bond scission in SiBr2Cl* yielding SiBr2* + Cl* on hexagonal MoSi2(10-11) terminated by Si atoms | rev-vdW-DF2 (remark: not checked against measurements; the surface itself rearranges) | reaction energy relative to isolated adsorbed species, without coadsorbate interactions -0.85 eV
the reaction 4 MoOCl3(g) → Mo(s) + 3 MoCl4(g) + 2 O2(g) | RPBE//rev-vdW-DF2 (remark: this method missed its lab check, putting depositions too far uphill) | reaction energy without zero-point or thermal corrections 9.95 eV | Gibbs free energy change at 200 °C for gaseous reactants and products each at 1 bar 9.63 eV | Gibbs free energy change at 300 °C for gaseous reactants and products each at 1 bar 9.58 eV | Gibbs free energy change at 400 °C for gaseous reactants and products each at 1 bar 9.52 eV
hydroxylated m-ZrO2(-111) surface (4.5 bridging OH/nm²), reaction O-H* + MoCl5 → O-MoCl4* + HCl at a full inhibitor layer of aniline (bound by aniline + OH* → C6H6N* + H2O; 2.3 per nm²), lateral cell area: 1.33 nm² | r2SCAN+rVV10 (remark: not checked against measurements; the separated products may be too high) | ΔE, separated reactants → separated products -0.95 eV
interstitial H near the interface of orthorhombic Hf0.5Zr0.5O2(100) on amorphous SiO2, 4.1 Å into the orthorhombic Hf0.5Zr0.5O2 from interface 1, bonded to 1 O at charge +1, bonded to 1 Hf + 1 Zr at charge -1 | HSE06 (remark: one site in one model; shallow levels aren't counted) | equilibrium defect charge state for E_F at the orthorhombic Hf0.5Zr0.5O2 VBM 1 e | stable charge q for E_F at the CBM of orthorhombic Hf0.5Zr0.5O2 -1 e
Si(111) with one Br bonded to every outermost Si atom, etch step (*Si)3SiBr + Br(g) → (*Si)2SiBr2 + *Si• (Br• breaking the Si-Si back bond), lateral cell area of 1.15 nm² | HSE06-D3(BJ)//r2SCAN+rVV10 (remark: not checked against measurements; without the halogen atom's spin-orbit coupling) | initial-state adsorption energy E_ads (negative values indicate binding) -0.32 eV | reaction energy from the separated reactants to the product, at the best site found 1.34 eV
amorphous InGaZnO4 of low density (4.75 g/cm³), O atom (bonded to 1 In, 1 Ga and 2 Zn; 3.32 Å from the defect) at an O vacancy (charge +2; the missing O was bonded to 2 In and 1 Zn; nearest metals In at 2.2 Å, Zn at 2.3 Å, In at 2.4 Å, Ga at 3.2 Å and In at 3.5 Å) | HSE06 on r2SCAN geometries (remark: such values missed their lab check; a learned potential made the glass; includes a lasting rearrangement of the glass) | oxygen-17 quadrupolar coupling C_Q 3.38 MHz
corundum (Al2O3), C_i, N↑ − N↓ equivalent to 0 μB at q = +4 and 1 μB at q = +3, higher-lying local minimum at q = +3 | HSE06 (remark: the same atoms are lower as another defect; an unsure charge correction) | transition level ε(4+/3+) measured from the VBM 5.89 eV | transition level ε(4+/3+) measured down from the CBM 2.22 eV
tetragonal BaTiO3, As_O, at the 1b Wyckoff position with 2 Ti nearest neighbours, average distance 2.05 Å | DD-RSH-CAM (remark: the perfect host is probably unstable at 0 K; a further charge may be stable; this method missed its lab check) | upper limit of the stable charge-state range 5 e | lowest thermodynamically stable charge state -1 e
gas-phase dissociative ionization e⁻ + HfCl(OMe)3 → Hf(OMe)3 + Cl⁺ + 2 e⁻ | r2SCAN-D4//ωB97X-D3(BJ) (remark: not checked against measurements) | thermochemical threshold E_th(0 K) 18.41 eV
4H-SiC in P6_3mc, nearest-neighbor C_Si–Al_Si pair, 4H polytype, charge -1, C1 symmetry, local vibrational mode: the 2nd highest of 3, in a phonon gap | HSE06 at r2SCAN's lattice (remark: its lab check passed, but had no case like this) | harmonic vibrational frequency 717 cm⁻¹
Ge–Ge bond cleavage in the SiGe cluster model GeH(SiH3)2-GeH3 by OH⁻ in aqueous solution, reactants plus 3 explicit H2O, etchant conc. 1 M, direct non-adduct route | PBE0-D3(BJ)/SMD//B3LYP-D4 (remark: this method missed its lab check; the change with temperature is unreliable; ωB97M-V's barriers for Ge and SiGe are far above those from measured etch rates) | log₁₀(k_TST/s⁻¹) per bond (80 °C, [etchant] = 1 M) -5.5
bilayer of MoSSe (Se-Mo-S from the bottom) on MoSe2 midway between AbA BcB and AbA CaC stacking, sites labeled bottom to top, uppercase for anions and lowercase for cations, strained to the same lattice parameter | rev-vdW-DF2 (remark: not checked against measurements; sensitive to the choice of valence shells) | stacking energy relative to AbA BcB 15.76 meV per unit cell | interlayer separation measured between the facing planes of atoms 3.302 Å